First-principles data

HSE06 on r2SCAN geometries gives a Zn atom (bonded to 5 O; to 4 O without the defect; 3.85 Å from the defect) at an O vacancy (charge +2; the missing O was bonded to 1 In, 1 Ga and 2 Zn; nearest metals Zn at 1.5 Å, Ga at 2.3 Å, In at 2.4 Å, Ga at 3.2 Å and Zn at 3.3 Å) in low-density amorphous InGaZnO$_4$ (5.53 g/cm³) (remark: such values missed their lab check; a learned potential made the glass; the sign means little, as η is near 1) a C_Q(⁶⁷Zn) of -14.4 MHz.

LAK on r2SCAN geometries gives a Zn atom (bonded to 4 O; 3.82 Å from the defect) at an O vacancy (charge 0; the missing O was bonded to 3 Ga; nearest metals Ga at 1.4 Å, Ga at 1.6 Å, Ga at 2.0 Å, Zn at 3.4 Å and Ga at 3.5 Å) in gallium zinc oxide (amorphous, 2 Ga per 1 Zn) (remark: such values missed their lab check; a learned potential made the glass) a C_Q(⁶⁷Zn) of -32.3 MHz.

r2SCAN predicts that a Zn atom (bonded to 4 O; 2.64 Å from the defect) at an O vacancy (charge +2; the missing O was bonded to 2 In and 2 Zn; nearest metals In at 2.4 Å, In at 2.5 Å, Zn at 2.6 Å, Zn at 2.6 Å and Zn at 3.4 Å) in indium zinc oxide (amorphous, 1 In per 5 Zn) (remark: such values missed their lab check; a learned potential made the glass; the sign means little, as η is near 1) has a C_Q(⁶⁷Zn) of 25.6 MHz and a quadrupolar asymmetry of 0.91.

r2SCAN gives a Zn atom (bonded to 4 O; 2.51 Å from the defect) at interstitial H (charge -1; as a hydroxyl; nearest metals Zn at 2.4 Å, Zn at 2.5 Å, Zn at 2.5 Å, Zn at 2.8 Å and Zn at 3.1 Å) in amorphous Ga-Zn oxide (Ga:Zn = 1:5) (remark: such values missed their lab check; a learned potential made the glass; it may ionize in a larger cell; metals trap two of the electrons, and in HSE06 such forms are almost never as stable as charge +1) a C_Q(⁶⁷Zn) of -19.3 MHz and a quadrupolar asymmetry of 0.74.

r2SCAN predicts that a Zn atom (bonded to 4 O at 1.89 to 1.99 Å) in gallium zinc oxide (amorphous, 1 Ga per 1 Zn) (quenched sample no. 3, free of defects) (remark: such values missed their lab check; a learned potential made the glass) has a C_Q(⁶⁷Zn) of -10.4 MHz and a quadrupolar asymmetry of 0.58.

LAK on r2SCAN geometries predicts that a Zn atom (bonded to 4 O; 3.79 Å from the defect) at an O vacancy holding one H (charge +1; as H on metal; the missing O was bonded to 1 In and 3 Zn; nearest metals Zn at 2.0 Å, Zn at 2.1 Å, In at 2.4 Å, Zn at 2.8 Å and Zn at 3.4 Å) in amorphous In-Zn oxide (In:Zn = 1:3) (remark: such values missed their lab check; a learned potential made the glass) has a C_Q(⁶⁷Zn) of 23.8 MHz.

r2SCAN gives a Zn atom (bonded to 5 O at 1.96 to 2.26 Å) in amorphous InGaZnO_x (In/Ga/Zn molar ratio 5/1/6) (quenched sample no. 5, free of defects) (remark: such values missed their lab check; a learned potential made the glass) a C_Q(⁶⁷Zn) of -22.2 MHz and a quadrupolar asymmetry of 0.12.

r2SCAN predicts that a Zn atom (bonded to 4 O; to 6 O without the defect; 2.69 Å from the defect) at an O vacancy (charge 0; the missing O was bonded to 3 Ga and 1 Zn; nearest metals Ga at 1.6 Å, Ga at 1.8 Å, Ga at 2.1 Å, Zn at 2.7 Å and Ga at 3.5 Å) in gallium zinc oxide (amorphous, 5 Ga per 1 Zn) (remark: such values missed their lab check; a learned potential made the glass) has a C_Q(⁶⁷Zn) of -18.7 MHz and a quadrupolar asymmetry of 0.30.

HSE06 on r2SCAN geometries gives a Zn atom (bonded to 4 O; 3.49 Å from the defect) at an O vacancy with one H 2.5 Å away (charge -1; as H on metal; the missing O was bonded to 2 In, 1 Ga and 1 Zn; the metals nearest to the vacant site are In at 1.8 Å, In at 1.9 Å, In at 2.7 Å, In at 3.3 Å and Ga at 3.6 Å) in amorphous In-Ga-Zn oxide (In:Ga:Zn = 5:1:3) (remark: such values missed their lab check; a learned potential made the glass; it may ionize in a larger cell; metals trap two of the electrons, and in HSE06 such forms are almost never as stable as charge +1) a C_Q(⁶⁷Zn) of 16.4 MHz.

LAK on r2SCAN geometries predicts that a Zn atom (bonded to 4 O; 3.75 Å from the defect) at interstitial H (charge -1; as H on metal; nearest metals Ga at 1.5 Å, In at 2.3 Å, Ga at 3.4 Å, Ga at 3.7 Å and Zn at 3.8 Å) in amorphous In-Ga-Zn oxide (In:Ga:Zn = 3:2:1) (remark: such values missed their lab check; a learned potential made the glass; usually not the lowest form at this charge; includes a lasting rearrangement of the glass) has a C_Q(⁶⁷Zn) of -16.0 MHz.

r2SCAN predicts that a Zn atom (bonded to 4 O at 1.93 to 2.08 Å) in indium zinc oxide (amorphous, 2 In per 1 Zn) (quenched sample no. 6, free of defects) (remark: such values missed their lab check; a learned potential made the glass) has a C_Q(⁶⁷Zn) of -22.0 MHz and a quadrupolar asymmetry of 0.21.

r2SCAN gives a Zn atom (bonded to 4 O; 3.97 Å from the defect) at an O vacancy holding two H (charge +2; as one H on metal and a hydroxyl; the missing O was bonded to 4 Zn; nearest metals Zn at 1.8 Å, Zn at 1.9 Å, Zn at 2.1 Å, Zn at 2.4 Å and Zn at 3.4 Å) in amorphous Ga-Zn oxide (Ga:Zn = 1:2) (remark: such values missed their lab check; a learned potential made the glass) a C_Q(⁶⁷Zn) of 35.1 MHz and a quadrupolar asymmetry of 0.30.

HSE06 on r2SCAN geometries gives a Zn atom (bonded to 4 O; 3.45 Å from the defect) at an O vacancy holding one H (charge -1; as H on metal; the missing O was bonded to 1 Ga and 3 Zn; nearest metals Ga at 1.8 Å, Zn at 2.0 Å, Zn at 2.0 Å, Zn at 2.6 Å and In at 3.3 Å) in amorphous InGaZnO_x (In/Ga/Zn molar ratio 1/3/6) (remark: such values missed their lab check; a learned potential made the glass; it may ionize in a larger cell; metals trap two of the electrons, and in HSE06 such forms are almost never as stable as charge +1) a C_Q(⁶⁷Zn) of 23.4 MHz.

HSE06 on r2SCAN geometries gives a Zn atom (bonded to 5 O; 3.68 Å from the defect) at an O vacancy holding one H (charge +1; as H on metal; the missing O was bonded to 2 In, 1 Ga and 1 Zn; nearest metals In at 2.0 Å, Zn at 2.1 Å, In at 2.4 Å, Ga at 3.0 Å and Ga at 3.3 Å) in amorphous In-Ga-Zn oxide (In:Ga:Zn = 1:3:2) (remark: such values missed their lab check; a learned potential made the glass) a C_Q(⁶⁷Zn) of 27.1 MHz.

HSE06 on r2SCAN geometries predicts that a Zn atom (neighbours O at 1.94, 1.94 and 1.98 Å; H at 1.81 Å; nearest metal Zn at 2.73 Å; 1.81 Å from the defect) at an O vacancy holding one H (charge +1; as H on metal; the missing O was bonded to 4 Zn; nearest metals Zn at 1.9 Å, Zn at 1.9 Å, Zn at 2.0 Å, Zn at 2.5 Å and Zn at 3.5 Å) in indium zinc oxide (amorphous, 1 In per 2 Zn) (remark: such values missed their lab check; a learned potential made the glass; the sign means little, as η is near 1) has a C_Q(⁶⁷Zn) of 15.5 MHz and a quadrupolar asymmetry of 0.90.

r2SCAN predicts that a Zn atom (bonded to 4 O; 3.90 Å from the defect) at interstitial H (charge -1; as a hydroxyl; nearest metals Zn at 2.3 Å, Zn at 2.3 Å, Zn at 2.5 Å, Zn at 2.6 Å and Zn at 2.8 Å) in amorphous InGaZnO_x (In/Ga/Zn molar ratio 2/1/3) (remark: such values missed their lab check; a learned potential made the glass; metals trap two of the electrons, and in HSE06 such forms are almost never as stable as charge +1; includes a lasting rearrangement of the glass) has a C_Q(⁶⁷Zn) of 20.5 MHz and a quadrupolar asymmetry of 0.64.

HSE06 on r2SCAN geometries gives a Zn atom (bonded to 4 O; 2.57 Å from the defect) at interstitial H (charge -1; as a hydroxyl; nearest metals Ga at 2.2 Å, Zn at 2.4 Å, Zn at 2.5 Å, Ga at 2.5 Å and Zn at 2.6 Å) in amorphous InGaZnO_x (In/Ga/Zn molar ratio 1/2/1) (remark: such values missed their lab check; a learned potential made the glass; metals trap two of the electrons, and in HSE06 such forms are almost never as stable as charge +1; includes a lasting rearrangement of the glass) a C_Q(⁶⁷Zn) of -29.2 MHz.

r2SCAN predicts that a Zn atom (bonded to 4 O; 3.64 Å from the defect) (the lower in coupling of 2 such) at interstitial H (charge -1; as a hydroxyl; nearest metals Ga at 2.4 Å, Ga at 2.6 Å, Ga at 2.6 Å, Zn at 2.7 Å and Zn at 2.8 Å) in amorphous InGaZnO_x (In/Ga/Zn molar ratio 1/1/4) (remark: such values missed their lab check; a learned potential made the glass; it may ionize in a larger cell; metals trap two of the electrons, and in HSE06 such forms are almost never as stable as charge +1; includes a lasting rearrangement of the glass) has a C_Q(⁶⁷Zn) of 26.8 MHz and a quadrupolar asymmetry of 0.18.

HSE06 on r2SCAN geometries predicts that a Zn atom (bonded to 4 O; 3.71 Å from the defect) at interstitial H (charge -1; as a hydroxyl; nearest metals In at 2.6 Å, In at 2.7 Å, In at 2.7 Å, In at 3.0 Å and In at 3.1 Å) in indium zinc oxide (amorphous, 5 In per 1 Zn) (remark: such values missed their lab check; a learned potential made the glass; it may ionize in a larger cell; metals trap two of the electrons, and in HSE06 such forms are almost never as stable as charge +1; includes a lasting rearrangement of the glass) has a C_Q(⁶⁷Zn) of -14.9 MHz.

LAK on r2SCAN geometries gives a Zn atom (bonded to 4 O; 2.43 Å from the defect) at interstitial H (charge -1; as a hydroxyl; nearest metals Ga at 2.3 Å, Zn at 2.4 Å, In at 3.0 Å, Ga at 3.1 Å and In at 3.1 Å) in amorphous InGaZnO_x (In/Ga/Zn molar ratio 1/1/2) (remark: such values missed their lab check; a learned potential made the glass; it may ionize in a larger cell; metals trap two of the electrons, and in HSE06 such forms are almost never as stable as charge +1) a C_Q(⁶⁷Zn) of 11.8 MHz.

LAK on r2SCAN geometries predicts that a Zn atom (bonded to 4 O; 2.92 Å from the defect) at an O vacancy holding two H (charge 0; as two H on metals; the missing O was bonded to 3 In and 1 Zn; nearest metals In at 2.1 Å, In at 2.1 Å, Zn at 2.3 Å, In at 2.5 Å and Zn at 2.9 Å) in amorphous InGaZnO_x (In/Ga/Zn molar ratio 3/1/1) (remark: such values missed their lab check; a learned potential made the glass; the sign means little, as η is near 1) has a C_Q(⁶⁷Zn) of 20.1 MHz.

HSE06 on r2SCAN geometries gives a Zn atom (bonded to 4 O; 3.90 Å from the defect) at interstitial H (charge -1; as a hydroxyl; nearest metals Ga at 2.4 Å, Ga at 2.5 Å, In at 2.6 Å, Ga at 2.8 Å and In at 3.2 Å) in amorphous InGaZnO_x (In/Ga/Zn molar ratio 2/3/1) (remark: such values missed their lab check; a learned potential made the glass; the structure isn't a minimum in HSE06; metals trap two of the electrons, and in HSE06 such forms are almost never as stable as charge +1; the sign means little, as η is near 1) a C_Q(⁶⁷Zn) of 8.1 MHz.

HSE06 on r2SCAN geometries gives a Zn atom (bonded to 5 O at 1.90 to 2.43 Å) in amorphous In-Zn oxide (In:Zn = 1:1) (defect-free, quenched sample 5) (remark: such values missed their lab check; a learned potential made the glass) a C_Q(⁶⁷Zn) of 23.1 MHz.

HSE06 on r2SCAN geometries gives a Zn atom (bonded to 3 O and 1 H; to 4 O without the defect; 1.80 Å from the defect) at interstitial H (charge -1; as H on metal; nearest metals Ga at 1.6 Å, Zn at 1.8 Å, Ga at 2.8 Å, Ga at 2.9 Å and Ga at 3.0 Å) in amorphous InGaZnO_x (In/Ga/Zn molar ratio 1/4/1) (remark: such values missed their lab check; a learned potential made the glass; usually not the lowest form at this charge) a C_Q(⁶⁷Zn) of 23.6 MHz.